| Crystal | Case | Theory | Remark | Result |
|---|---|---|---|---|
| Si(100)-(2×1), with one NH2 and one H on each dimer, and every NH2 on the same side of the row | reaction Mo(CO)6 → MoC6O6(NH2)* (in which the surface's Si-N bond parts, with what it took from the surface in brackets), 1.18 nm² cell | optB88-vdW//r2SCAN+rVV10 | not checked against measurements | reaction energy (from the separated reactants to the adsorbed products, with the surface annealed) -0.27 eV |
| a-Si2N2O with mixed termination (1.7 NH2 + 3.4 OH + 3.4 NH per nm²) | reaction Ru(PhEt)(Et-chd) → Ru(PhEt)* + Et-chd (Ru(PhEt)(Et-chd) = (1-ethyl-1,4-cyclohexadiene)(ethylbenzene)ruthenium), 1.18 nm² surface unit cell | HSE06-D3(BJ)//r2SCAN+rVV10 | not checked against measurements; its edge-sharing tetrahedra may be unusually reactive; one patch of a glass that a learned potential made; the slab has a lower form | reaction energy (from the separated reactants to the separated products) 1.57 eV |